Calculated properties

* CuHg2BSe4 (space group #82), gallium substitutional on boron, 1 of 5 replaced: PET-MAD-S 1.6 (machine-learned potential) substitution energy -1.44 eV
* Sc6SiS5 (space group C2/m), In substituting for Si, 1 in 4: r2SCAN meta-GGA substitution energy 1.89 eV
* BaZn2 (space group #74), lanthanum substitutional on barium, 1 of 8 replaced: HSE06 hybrid DFT substitution energy -0.36 eV
* HfPt2Ni (space group P4/mmm), Ta substituting for Hf, 1 in 8: r2SCAN meta-GGA substitution energy 1.98 eV
* alpha-As2Te3 (space group #12), silver substitutional on arsenic (6-fold site), 1 of 12 replaced: optB88-vdW (remark: doubtful: it includes the strain energy of another functional's geometry) substitution energy 0.51 eV
* rhombohedral LaCuO3, tantalum substitutional on copper, 1 of 8 replaced: DFT (PBEsol) substitution energy -7.94 eV
* Sc2Pd (space group #227), silver substitutional on palladium, 1 of 8 replaced: AM05 (remark: doubtful: it includes the strain energy of another functional's geometry) substitution energy 1.31 eV
* Pb3SSe2 (space group #2), arsenic substitutional on selenium (site 1 of 2), 1 of 8 replaced: DFT (PBEsol) (remark: doubtful) substitution energy 1.42 eV
* Zn4HfSnO8 (space group #10), fluorine substitutional on oxygen (next to 2 Sn and 2 Zn), 1 of 16 replaced: r2SCAN meta-GGA substitution energy 0.81 eV
* Pt2CuAl (space group #123), germanium substitutional on copper, 1 of 8 replaced: DFT (PBEsol) substitution energy 0.38 eV
* Mg3Ir2Cu (space group #12), gold substitutional on iridium, 1 of 8 replaced: DFT (PBEsol) substitution energy -0.61 eV
* Be2Cd2Zn3S7 (space group Cm), In substituting for Cd (site 2 of 2), 1 in 6: DFT (PBEsol) substitution energy 1.34 eV